With HSE06 on r²SCAN geometries, we obtain for a hydroxyl's O at interstitial H (charge -1; with two electrons trapped on metals) in amorphous 2:1:1 indium-gallium-zinc oxide (remark: such values missed their lab check; a learned potential made the glass; most sites may ionize in a larger cell; some sites aren't minima in HSE06; most sites include a lasting rearrangement of the glass; most sites are probably less stable than at charge +1) an unsigned ¹⁷O QCC (C_Q), avg. of the 4 O(1 In, 1 Ga) sites of 5.56 MHz, a size of the quadrupole coupling C_Q of ¹⁷O (mean over the 3 sites where it's bonded to 1 In, 1 Ga and 1 Zn) of 5.70 MHz and an unsigned ¹⁷O QCC (C_Q), avg. of the 3 O(1 In, 2 Zn) sites of 4.08 MHz.
With DFT (r2SCAN), we obtain for the O atom (of those within 4 Å) whose 1s level changes most at an O vacancy holding one H (charge -1; with two electrons trapped on metals) in amorphous indium-zinc oxide (1:3 In:Zn) (remark: such values missed their lab check; a learned potential made the glass; most sites may ionize in a larger cell; some sites include a lasting rearrangement of the glass; most sites are probably less stable than at charge +1) an average absolute ¹⁷O quadrupole coupling constant C_Q for 9 sites of 3.25 MHz, an unsigned ¹⁷O QCC (C_Q), min. over 9 sites of 1.77 MHz, an upper end of the range of ¹⁷O C_Q magnitudes across 9 sites of 5.91 MHz and a ¹⁷O NQCC (C_Q) magnitude scatter (1σ, N = 9 sites) of 1.55 MHz.
Calculations on the O atom (of those within 4 Å) whose 1s level changes most at an O vacancy (charge +2) in amorphous 4:1:1 indium-gallium-zinc oxide with HSE06 on r²SCAN geometries (remark: such values missed their lab check; a learned potential made the glass; some sites include a lasting rearrangement of the glass) yield an average absolute ¹⁷O quadrupole coupling constant C_Q for 16 sites of 4.28 MHz, an unsigned ¹⁷O QCC (C_Q), min. over 16 sites of 1.89 MHz, an upper end of the range of ¹⁷O C_Q magnitudes across 16 sites of 6.64 MHz, a ¹⁷O NQCC (C_Q) magnitude scatter (1σ, N = 16 sites) of 1.39 MHz, an unsigned ¹⁷O QCC (C_Q), avg. of the 3 O(2 In, 1 Ga) sites of 5.21 MHz and a size of the quadrupole coupling C_Q of ¹⁷O (mean over the 3 sites where it's bonded to 2 In, 1 Ga and 1 Zn) of 3.18 MHz.
Calculations on a hydroxyl's O at an O vacancy holding two H (charge +2) in amorphous In-Ga-Zn oxide (In:Ga:Zn = 3:1:1) with LAK on r²SCAN geometries (remark: such values missed their lab check; a learned potential made the glass) yield an average absolute ¹⁷O quadrupole coupling constant C_Q for 4 sites of 5.66 MHz, an unsigned ¹⁷O QCC (C_Q), min. over 4 sites of 4.93 MHz, an upper end of the range of ¹⁷O C_Q magnitudes across 4 sites of 6.36 MHz and a ¹⁷O NQCC (C_Q) magnitude scatter (1σ, N = 4 sites) of 0.63 MHz.